compound, space group, system, functional, remark, result
4H-Ag, -, "substitutional Hf dopant (site 1 of 2), 1 in 36", DFT (r2SCAN), -, electronic DOS in a window of about ±0.4 eV centered on the Fermi energy 0.300 states/eV per atom
Fe2Pt3Ni3, F222, -, hybrid DFT (HSE06), "doubtful: the cells may be in different spin or electronic states, so their differences needn't come from the stated change", electronic DOS in a window of about ±0.4 eV centered on the Fermi energy 0.236 states/eV per atom; near-E_F spin polarization -28.60 %
FeSi-type PdAl, -, "Mg incorporated on the Pd sublattice, 1 in 16", N12, -, electronic DOS in a window of about ±0.4 eV centered on the Fermi energy 0.195 states/eV per atom
Rh16PbGe11Si4, Cm, -, DFT (r2SCAN), -, electronic DOS in a window of about ±0.4 eV centered on the Fermi energy 0.415 states/eV per atom
cesium palladium fluoride CsPd₂F₅, C2/c, "neutral interstitial H atom, 32-atom cell", r²SCAN+D3(BJ)-ATM, -, electronic DOS in a window of about ±0.4 eV centered on the Fermi energy 0.249 states/eV per atom
Ba₂Pt₄Cu₅Au intermetallic, Cmmm, -, DFT-PBEsol, -, electronic DOS in a window of about ±0.4 eV centered on the Fermi energy 0.429 states/eV per atom; Hill shear modulus 45.64 GPa; VRH Young's modulus 121.5 GPa; frequency of the highest optical mode at Γ in the computed cell 244.4 1/cm; ΔH_mix relative to BaPt₂Au₃ (P6/mmm) and BaPt₂Cu₃ (P6/mmm) -9.553 meV/atom; Poisson's ratio (Hill) 0.331
NbMo₃ intermetallic, Fm-3m, "Mn incorporated on the Mo sublattice (next to 8 Mo), 4.17% Mn", vdW-DF-cx, -, electronic DOS in a window of about ±0.4 eV centered on the Fermi energy 0.572 states/eV per atom
Ta₄SnC₂As, P-6m2, "Hf incorporated on the Ta sublattice (site 1 of 2), 1 in 16", rev-vdW-DF2, -, electronic DOS in a window of about ±0.4 eV centered on the Fermi energy 0.396 states/eV per atom
Fe7Ga3, P-1, -, hybrid DFT (HSE06), -, electronic DOS in a window of about ±0.4 eV centered on the Fermi energy 0.362 states/eV per atom; near-E_F spin polarization -32.72 %; maximum spin magnetic moment on a single atom 2.902 μB
palladium niobium sulfide PdNb₂S₆, C2/m, "Bi incorporated on the S sublattice (site 2 of 3), 1 in 18", rVV10, -, electronic DOS in a window of about ±0.4 eV centered on the Fermi energy 0.301 states/eV per atom
Ca2Rh4AlSi3, C222, "As substituting for Si (4-fold site), 1 in 9", r²SCAN+SOC, -, electronic DOS in a window of about ±0.4 eV centered on the Fermi energy 0.409 states/eV per atom
LaScAl4, Pmma, -, DFT (r2SCAN), -, electronic DOS in a window of about ±0.4 eV centered on the Fermi energy 0.513 states/eV per atom
Ni4AuAgIn6, P2/m, "neutral Ag-on-Ni antisite (site 3 of 4), 36-atom cell", BEEF-vdW, -, electronic DOS in a window of about ±0.4 eV centered on the Fermi energy 0.442 states/eV per atom
ordered Ta₀.₈Nb₀.₂N, Cm, "Hf incorporated on the Ta sublattice (site 3 of 4), 1 in 12", r²SCAN-L, -, electronic DOS in a window of about ±0.4 eV centered on the Fermi energy 0.234 states/eV per atom
vanadium tungsten silicide V₂WSi₆, C222, "neutral antisite W on the vanadium sublattice, 36-atom cell", rev-vdW-DF2, -, electronic DOS in a window of about ±0.4 eV centered on the Fermi energy 0.378 states/eV per atom
paramontroseite VO₂, -, "Sn incorporated on the vanadium sublattice, 1 in 8", DFT (r2SCAN), -, electronic DOS in a window of about ±0.4 eV centered on the Fermi energy 0.372 states/eV per atom; near-E_F spin polarization 99.51 %; net μ_spin per cell 7 μB; maximum spin magnetic moment on a single atom 1.101 μB